Computed values

At the r2SCAN on HSE06 geometries level, substitutional platinum next to substitutional sulfur in Si-I (q = +1, S = 1/2, approximately C1 symmetry) shows a combined contribution of all platinum atoms to the net spin magnetisation of 0.23 electrons, a combined contribution of all sulfur atoms to the net spin magnetisation of 0.02 electrons and a combined contribution of all silicon atoms to the net spin magnetisation of 0.76 electrons.